{"formula": "bare Cu(111) versus methylated amorphous SiO2 (SiOCH model) with 2.8 Si-CH3 per nm² and 1.4 OH per nm²", "case": "initial uptake of bis(ethylcyclopentadienyl)ruthenium after the inhibitor butylphosphonic acid (100 Pa; a layer with a one-molecule gap in each cell wherever it stays, which leaves SiOCH with none), under 10 Pa of precursor", "xc": "transition-state theory on optB88-vdW//r2SCAN+rVV10 (no better than guessing on published processes)", "remark": "r2SCAN+rVV10 missed its lab check on sticking probabilities; first steps on ideal surfaces, not a film's selectivity; one patch of a glass that a learned potential made; the slab may have a lower form; this approach missed its lab check on selectivity; uptake on Cu(111) is rough; uptake on SiOCH may be too high", "log10 of the uptake rate ratio of Cu(111) to SiOCH at 250 °C": -9.5, "log10 of the uptake rate ratio of Cu(111) to SiOCH at 350 °C": -8.6}